Computed values

| compound | case | functional | remark | ΔΔE_ads vs. clean surface (positive = weaker binding) [eV] |
|---|---|---|---|---|
| Mo(N(CH3)2)4 adsorbed on Mo(110) precovered with 11.4 O per nm² | supercell area of 1.75 nm² | optB88-vdW//rev-vdW-DF2 | the same calculation in rev-vdW-DF2 missed its lab check on clean surfaces; includes a transfer of charge that depends on the cell, and is probably overstated; an adsorbed state may be short-lived; it may split as it lands; the layer has a lower arrangement that the search missed; it binds differently on the clean surface | 1.48 |
| CO₂ adsorbed on the Ru(0001) surface precovered with 11.8 × 10^14 O atoms/cm² | supercell area of 1.02 nm² | RPBE//rev-vdW-DF2 | the same calculation in rev-vdW-DF2 missed its lab check on clean surfaces; it binds differently on the clean surface | -0.27 |